DFT results

## AgCu2Sn4 in R-3m, (10-11) surface, 11.2 Å film
DFT-r2SCAN results
E$_{surf}$: 0.6 J/m^2